First-principles data

According to r2SCAN, Au3Ag2Zn (space group Cmmm) (-1% axial strain in the [100] direction) has an electronic density of states near the Fermi level (within about 0.4 eV) of 0.261 states/eV per atom, a strain energy of 0.119 meV atom⁻¹ and a σ_uniaxial (tensile > 0) of -0.206 GPa.
According to PBEsol, RuCo3Ni4Ge4 (space group P3m1) has an electronic density of states near the Fermi level (within about 0.4 eV) of 0.826 states/eV per atom, a spin polarisation in the vicinity of the Fermi level of -7.60 % and a largest atomic spin magnetic moment of 0.421 μB.
According to PBEsol, Ag2Cu4Pd3Sn3 (space group P3m1) (constrained to the Ag2Cu4Ni3Sn3 lattice) has an electronic density of states near the Fermi level (within about 0.4 eV) of 0.291 states/eV per atom.
At the PBEsol level, CoPt7Ge4 (space group Pm) (+1% isotropic strain within the (001) plane) shows an electronic density of states near the Fermi level (within about 0.4 eV) of 0.391 states/eV per atom, a strain energy of 1.613 meV atom⁻¹ and an average in-plane normal stress (+ tensile, − compressive) of 1.865 GPa.
At the HSE06 level, BaFePtP2 (space group F222) (-4.5% uniaxial strain along [110]) (remark: doubtful: it relaxed to a cell whose proportions differ from the given one's by over 8%) shows an electronic density of states near the Fermi level (within about 0.4 eV) of 0.386 states/eV per atom, a largest atomic spin magnetic moment of 3.229 μB, a strain energy of 9.171 meV atom⁻¹ and a σ_uniaxial (tensile > 0) of -2.957 GPa.
According to r2SCAN+D3(BJ), CuV3O8 (space group C2/m) (+1% isotropic strain within the (010) plane) has an electronic density of states near the Fermi level (within about 0.4 eV) of 0.233 states/eV per atom, a spin polarisation in the vicinity of the Fermi level of 16.65 % and a largest atomic spin magnetic moment of 0.783 μB.
At the HSE06 level, NiPtIr12 (space group P-1) (constrained to the NiPtCu12 lattice) shows an electronic density of states near the Fermi level (within about 0.4 eV) of 0.611 states/eV per atom.
According to optPBE-vdW, Ag8SbP2 (space group C2/m) (constrained to the Pd8SbP2 lattice) has an electronic density of states near the Fermi level (within about 0.4 eV) of 0.251 states/eV per atom.
According to r2SCAN, ordered Hf1.5Ti0.5CSe (space group P-3m1) (constrained to the Hf3TiC2S2 lattice) has an electronic density of states near the Fermi level (within about 0.4 eV) of 0.198 states/eV per atom.
At the r2SCAN level, MgFe2O3 (space group Immm) shows an electronic density of states near the Fermi level (within about 0.4 eV) of 0.396 states/eV per atom, a spin polarisation in the vicinity of the Fermi level of -100 % and a largest atomic spin magnetic moment of 3.656 μB.
At the r2SCAN level, Mg4Cd3Se5Te2 (space group R3m) shows an electronic density of states near the Fermi level (within about 0.4 eV) of 0.076 states/eV per atom.
At the PBEsol level, HfSi6C3Ge4 (space group R3m) shows an electronic density of states near the Fermi level (within about 0.4 eV) of 0.222 states/eV per atom.